Calculations on Au2PdSn (space group P-6m2) with MACE-MPA-0 (machine-learned potential) (remark: doubtful: the cell is unstable against strain in DFT) yield a c11 of 66.12 GPa, a c12 of 91.82 GPa, a c13 of 71.83 GPa, a c33 of 123.0 GPa and a c44 of 23.47 GPa. Calculations on Pb2HgTe3 (space group P-3m1) with DFT-PBEsol yield a c11 of 59.15 GPa, a c12 of 46.23 GPa, a c13 of 40.02 GPa, a c33 of 60.64 GPa and a c44 of 3.92 GPa. Calculations on TiTaGe2 (space group P4/mmm) with MACE-MPA-0 (machine-learned potential) (remark: doubtful: the cell is unstable against strain in DFT) yield a c11 of 202.8 GPa, a c12 of 148.5 GPa, a c13 of 154.9 GPa, a c33 of 223.9 GPa and a c44 of 30.03 GPa. Calculations on Ag2InSn (space group P4/mmm) with SevenNet-0 (machine-learned potential) (remark: doubtful: it relaxed to a cell whose proportions differ from the given one's by over 8%) yield a c11 of 57.50 GPa, a c12 of 52.75 GPa, a c13 of 51.79 GPa, a c33 of 70.98 GPa and a c44 of 2.51 GPa. With PET-OMat-S (machine-learned potential), we obtain for CsCl-type MgPd a c11 of 86.28 GPa, a c12 of 98.33 GPa and a c44 of 57.65 GPa. With PET-OMAD-S (machine-learned potential), we obtain for Mg3In2 (space group R-3m) a c11 of 52.54 GPa, a c12 of 34.11 GPa, a c13 of 28.04 GPa, a c33 of 63.61 GPa and a c44 of -0.15 GPa. With rev-vdW-DF2, we obtain for BN (space group P-6m2) (-4.5% biaxial strain parallel to (0001)) a c11 of 1174 GPa, a c12 of 410.4 GPa, a c13 of 28.63 GPa, a c33 of 38.78 GPa and a c44 of -24.71 GPa. With SevenNet-0 (machine-learned potential), we obtain for NaPCO (space group R3m) a c11 of 11.99 GPa, a c12 of 19.61 GPa, a c13 of 5.91 GPa, a c33 of 17.28 GPa and a c44 of 0.69 GPa.